Computed values

RbAu5 (space group P6/mmm) by r2SCAN meta-GGA -> resistivity from phonons at 300 K (in the basal plane) 21.53 μΩ cm, resistivity from phonons at 300 K (along c) 9.301 μΩ cm, electron-phonon coupling constant λ 0.357, electrons' mean free path at 300 K 13.05 nm
Ni3InAl2 (space group P4/mmm) by r2SCAN meta-GGA -> resistivity from phonons at 300 K (in the basal plane) 6.028 μΩ cm, resistivity from phonons at 300 K (along c) 7.688 μΩ cm, electron-phonon coupling constant λ 0.247, electrons' mean free path at 300 K 18.19 nm
Ru7Pt (space group P-6m2) by r2SCAN meta-GGA -> resistivity from phonons at 300 K (in the basal plane) 9.801 μΩ cm, resistivity from phonons at 300 K (along c) 17.02 μΩ cm, electron-phonon coupling constant λ 0.538, electrons' mean free path at 300 K 5.728 nm
Ta2VC2 (space group R-3m) by r2SCAN meta-GGA -> resistivity from phonons at 300 K (in the basal plane) 18.37 μΩ cm, resistivity from phonons at 300 K (along c) 13.06 μΩ cm, electron-phonon coupling constant λ 0.396, electrons' mean free path at 300 K 8.161 nm
Hf3ZrC2N2 (space group P4mm) by r2SCAN meta-GGA -> resistivity from phonons at 300 K (in the basal plane) 10.57 μΩ cm, resistivity from phonons at 300 K (along c) 33.45 μΩ cm, electron-phonon coupling constant λ 0.385, electrons' mean free path at 300 K 11.66 nm
Ti4GePN2 (space group P-6m2) by r2SCAN meta-GGA -> resistivity from phonons at 300 K (in the basal plane) 19.72 μΩ cm, resistivity from phonons at 300 K (along c) 47.14 μΩ cm, electron-phonon coupling constant λ 0.344, electrons' mean free path at 300 K 6.757 nm
LaMgAg2In2 (space group P-3m1), on the lattice of SrMgAg2In2 by r2SCAN meta-GGA -> resistivity from phonons at 300 K (in the basal plane) 29.05 μΩ cm, resistivity from phonons at 300 K (along c) 50.18 μΩ cm, electron-phonon coupling constant λ 0.629, electrons' mean free path at 300 K 4.744 nm
NbTi2Mo5 (space group I4/mmm), on the lattice of NbW2Mo5 by r2SCAN meta-GGA -> resistivity from phonons at 300 K (in the basal plane) 12.08 μΩ cm, resistivity from phonons at 300 K (along c) 11.69 μΩ cm, electron-phonon coupling constant λ 0.618, electrons' mean free path at 300 K 5.537 nm
TiMoCu2Ge4 (space group P4mm) by DFT (PBEsol) (remark: doubtful) -> resistivity from phonons at 300 K (in the basal plane) 87.64 μΩ cm, resistivity from phonons at 300 K (along c) 102.4 μΩ cm, electron-phonon coupling constant λ 0.337, electrons' mean free path at 300 K 4.775 nm
Ca2AgCd (space group P4/mmm), on the lattice of Ca2AgIn by r2SCAN meta-GGA -> resistivity from phonons at 300 K (in the basal plane) 12.04 μΩ cm, resistivity from phonons at 300 K (along c) 13.29 μΩ cm, electron-phonon coupling constant λ 0.378, electrons' mean free path at 300 K 8.592 nm
TaTiB4 (space group P6/mmm) by r2SCAN meta-GGA -> resistivity from phonons at 300 K (in the basal plane) 5.529 μΩ cm, electron-phonon coupling constant λ 0.323, electrons' mean free path at 300 K 16.18 nm
Ca5Ga (space group P4/mmm) by r2SCAN meta-GGA -> resistivity from phonons at 300 K (in the basal plane) 20.49 μΩ cm, resistivity from phonons at 300 K (along c) 17.24 μΩ cm, electron-phonon coupling constant λ 0.210, electrons' mean free path at 300 K 13.48 nm
ZrNiZnAl (space group P-3m1) by r2SCAN meta-GGA -> resistivity from phonons at 300 K (in the basal plane) 56.63 μΩ cm, resistivity from phonons at 300 K (along c) 62.94 μΩ cm, electron-phonon coupling constant λ 0.386, electrons' mean free path at 300 K 5.445 nm
AuAg5 (space group P4/mmm) by r2SCAN meta-GGA -> resistivity from phonons at 300 K (in the basal plane) 2.113 μΩ cm, resistivity from phonons at 300 K (along c) 2.645 μΩ cm, electron-phonon coupling constant λ 0.159, electrons' mean free path at 300 K 40.86 nm
Zr2C (space group P-3m1), on the lattice of Ta2C by DFT (PBEsol) -> resistivity from phonons at 300 K (in the basal plane) 20.73 μΩ cm, resistivity from phonons at 300 K (along c) 22.82 μΩ cm, electron-phonon coupling constant λ 0.443, electrons' mean free path at 300 K 4.694 nm
HfNi2Si2 (space group I4/mmm), +1% uniaxial strain along [001] by r2SCAN meta-GGA -> resistivity from phonons at 300 K (in the basal plane) 15.65 μΩ cm, resistivity from phonons at 300 K (along c) 8.303 μΩ cm, electron-phonon coupling constant λ 0.295, electrons' mean free path at 300 K 8.889 nm
PdAg (space group P-6m2) by DFT (PBEsol) -> resistivity from phonons at 300 K (in the basal plane) 3.507 μΩ cm, resistivity from phonons at 300 K (along c) 3.044 μΩ cm, electron-phonon coupling constant λ 0.143, electrons' mean free path at 300 K 31.54 nm
TaAu (space group P4/mmm), 3 + 3 superlattice by DFT (PBEsol) -> resistivity from phonons at 300 K (in the basal plane) 22.44 μΩ cm, resistivity from phonons at 300 K (along c) 31.34 μΩ cm, electron-phonon coupling constant λ 0.326, electrons' mean free path at 300 K 7.001 nm
YCuAs (space group P6_3/mmc) by DFT (PBEsol) -> resistivity from phonons at 300 K (in the basal plane) 31.02 μΩ cm, resistivity from phonons at 300 K (along c) 43.72 μΩ cm, electron-phonon coupling constant λ 0.437, electrons' mean free path at 300 K 4.417 nm
ZrAuAl (space group P6_3mc) by r2SCAN meta-GGA (remark: doubtful) -> resistivity from phonons at 300 K (in the basal plane) 40.41 μΩ cm, resistivity from phonons at 300 K (along c) 92.11 μΩ cm, electron-phonon coupling constant λ 0.230, electrons' mean free path at 300 K 17.81 nm
Pd2CuSn (space group P4/mmm) by DFT (PBEsol) -> resistivity from phonons at 300 K (in the basal plane) 12.55 μΩ cm, resistivity from phonons at 300 K (along c) 6.961 μΩ cm, electron-phonon coupling constant λ 0.314, electrons' mean free path at 300 K 11.45 nm
Sr2Ca (space group I4/mmm) by DFT (PBEsol) -> resistivity from phonons at 300 K (in the basal plane) 27.97 μΩ cm, resistivity from phonons at 300 K (along c) 31.18 μΩ cm, electron-phonon coupling constant λ 0.201, electrons' mean free path at 300 K 13.92 nm
AgCu5 (space group R32), on the lattice of RhCu5 by r2SCAN meta-GGA -> resistivity from phonons at 300 K (in the basal plane) 2.485 μΩ cm, resistivity from phonons at 300 K (along c) 2.716 μΩ cm, electron-phonon coupling constant λ 0.172, electrons' mean free path at 300 K 31.92 nm
Mg2Y3Al (space group P-3m1), on the lattice of Mg2Y3In by r2SCAN meta-GGA -> resistivity from phonons at 300 K (in the basal plane) 40.31 μΩ cm, resistivity from phonons at 300 K (along c) 40.17 μΩ cm, electron-phonon coupling constant λ 0.307, electrons' mean free path at 300 K 4.730 nm